Computed values

We ran r2SCAN+rVV10 on a free-standing (110) film of 8 cation layers cut from polar orthorhombic (Pca21) Hf0.5Zr0.5O2 (polar axis c, Hf and Zr in alternate planes, with 1 HF taken up on each face per 37 Å² cell) (remark: not checked against measurements) and found that its mean QTAIM charge of the cations in cation plane 1 from the surface (top and bottom averaged) is 2.66 e, its mean QTAIM charge of the cations in cation plane 2 from the surface (top and bottom averaged) is 2.67 e, its mean QTAIM charge of the cations in cation plane 3 from the surface (top and bottom averaged) is 2.67 e and its mean QTAIM charge of the cations in cation plane 4 from the surface (top and bottom averaged) is 2.67 e.
We ran r2SCAN+rVV10 on a free-standing (100) film of 8 cation layers cut from body-centred tetragonal (P42/mnm) GaN (indexing cell: 5.5 × 5.5 × 3.2 Å, adsorbates: none) (remark: not checked against measurements) and found that its mean QTAIM charge of the cations in cation plane 1 from the surface (top and bottom averaged) is 1.60 e, its mean QTAIM charge of the cations in cation plane 2 from the surface (top and bottom averaged) is 1.63 e, its mean QTAIM charge of the cations in cation plane 3 from the surface (top and bottom averaged) is 1.63 e and its mean QTAIM charge of the cations in cation plane 4 from the surface (top and bottom averaged) is 1.63 e.
When an isolated slab with 6 metal-atom layers built from bulk P21/c ZrO2 in the (100) orientation (ε∥ = +1.5% (biaxial), no surface passivation) is calculated with r2SCAN+rVV10 (remark: not checked against measurements), the mean QTAIM charge of the cations in cation plane 1 from the surface (top and bottom averaged) is 2.58 e, the mean QTAIM charge of the cations in cation plane 2 from the surface (top and bottom averaged) is 2.66 e and the mean QTAIM charge of the cations in cation plane 3 from the surface (top and bottom averaged) is 2.67 e.
When a vacuum-separated HfO2 (101) slab containing 5 cation planes and constructed from the tetragonal structure (space group P42/nmc) (indexed with a = 3.6 Å, b = 3.6 Å, c = 5.2 Å, coverage of 6 H2O per 45 Å² on each surface) is calculated with r2SCAN+rVV10 (remark: not checked against measurements), the mean QTAIM charge of the cations in cation plane 1 from the surface (top and bottom averaged) is 2.67 e, the mean QTAIM charge of the cations in cation plane 2 from the surface (top and bottom averaged) is 2.67 e and the mean QTAIM charge of the cations in cation plane 3 from the surface (top and bottom averaged) is 2.67 e.
We ran r2SCAN+rVV10 on a free-standing GeO2(001) thin film (rutile, P42/mnm, 3 cation layers) (adsorbates: none, symmetry: constrained) (remark: not checked against measurements; keeps its phase only while its symmetry is held) and found that its mean QTAIM charge of the cations in cation plane 1 from the surface (top and bottom averaged) is 2.34 e and its mean QTAIM charge of the cations in cation plane 2 from the surface (top and bottom averaged) is 2.46 e.
When a freestanding AlN thin film with (11-20) orientation and 10 cation layers derived from the wurtzite structure (P63mc) (equilibrium in-plane lattice, per-area values based on the as-cut area, adsorbate-free) is calculated with r2SCAN+rVV10 (remark: not checked against measurements), the mean QTAIM charge of the cations in cation plane 1 from the surface (top and bottom averaged) is 2.35 e, the mean QTAIM charge of the cations in cation plane 2 from the surface (top and bottom averaged) is 2.42 e, the mean QTAIM charge of the cations in cation plane 3 from the surface (top and bottom averaged) is 2.41 e, the mean QTAIM charge of the cations in cation plane 4 from the surface (top and bottom averaged) is 2.41 e and the mean QTAIM charge of the cations in cation plane 5 from the surface (top and bottom averaged) is 2.42 e.
We ran r2SCAN+rVV10 on a free-standing (010) film of 10 cation layers cut from θ (C2/m) Al2O3 (indexed on a 11.8 × 2.9 × 5.6 Å cell, bare) (remark: not checked against measurements) and found that its mean QTAIM charge of the cations in cation plane 1 from the surface (top and bottom averaged) is 2.48 e, its mean QTAIM charge of the cations in cation plane 2 from the surface (top and bottom averaged) is 2.49 e, its mean QTAIM charge of the cations in cation plane 3 from the surface (top and bottom averaged) is 2.50 e, its mean QTAIM charge of the cations in cation plane 4 from the surface (top and bottom averaged) is 2.50 e and its mean QTAIM charge of the cations in cation plane 5 from the surface (top and bottom averaged) is 2.50 e.
When a substrate-free ultrathin film of anatase-type TiO2 (parent space group I41/amd, (001) orientation, 6 cation layers) (2×2 cell, with 3 × (O replaced by 2 F) on each face per 57 Å² cell) is calculated with r2SCAN+rVV10 (remark: not checked against measurements), the mean QTAIM charge of the cations in cation plane 1 from the surface (top and bottom averaged) is 2.41 e, the mean QTAIM charge of the cations in cation plane 2 from the surface (top and bottom averaged) is 2.36 e and the mean QTAIM charge of the cations in cation plane 3 from the surface (top and bottom averaged) is 2.36 e.
We ran r2SCAN+rVV10 on a freestanding ZnO thin film with (0001) orientation and 10 cation layers derived from the wurtzite structure (P63mc) (clean surface) (remark: not checked against measurements; the relaxation didn't fully converge) and found that its cation Bader charge averaged over cation layer 1 (layer 1 at the positive polar face) is 1.06 e, its cation Bader charge averaged over cation layer 2 (layer 1 at the positive polar face) is 1.25 e, its cation Bader charge averaged over cation layer 3 (layer 1 at the positive polar face) is 1.27 e, its cation Bader charge averaged over cation layer 4 (layer 1 at the positive polar face) is 1.27 e, its cation Bader charge averaged over cation layer 5 (layer 1 at the positive polar face) is 1.27 e and its cation Bader charge averaged over cation layer 6 (layer 1 at the positive polar face) is 1.27 e.